formula & case & theory & remark & result \\
\hline
low-cristobalite SiO$_2$(101) with 4.9 single silanol groups per square nanometre & reaction O-InCl2* + Sb(SiMe3)3 → O-InCl(Sb(SiMe3)2)* + SiMe3Cl (ligand swap with a co-reactant; following O-H* + InCl3 → O-InCl2* + HCl; the grafted In is bonded to one O and one OH of the surface), surface supercell of 1.63 nm² & rev-vdW-DF2//r2SCAN+rVV10 & not checked against measurements & adsorption energy before reaction, E(adsorbed) − E(separated) -1.47 eV; reaction energy from separated reactants to separated products -1.28 eV; reaction energy from separated reactants to adsorbed products, before desorption -1.87 eV; desorption energy of the gaseous product 0.59 eV \\
otherwise H-passivated Si(110) surface & reaction PH3(g) → PH2* + H* (dissociative adsorption) at two top atoms that face each other across a trough (bare Si and bare Si), surface supercell of 1.25 nm² & r2SCAN+rVV10 & not checked against measurements & adsorption energy before reaction, E(adsorbed) − E(separated) -0.97 eV; reaction energy from separated reactants to product -2.50 eV \\
Ge(100)-2×1 with the dangling bond of every dimer atom saturated by one Br & etch step (*Ge)2(*GeBr)GeBr + F2(g) → (*Ge)2GeBrF + *GeBrF (F2 breaking the Ge-Ge dimer bond), in-plane cell area of 1.28 nm² & RPBE//r2SCAN+rVV10 & not checked against measurements & E$_{ads}$ = E(surface + reactant) − E(surface) − E(reactant) -0.01 eV; product energy relative to the separated reactants -4.28 eV; ΔE$_{rxn}$ (separated reactants → product, best site found) -5.13 eV \\